DFT results

HgMg38S39 (100) surface (space group P4)
functional: DFT-r2SCAN
surface energy: 0.6 J/m2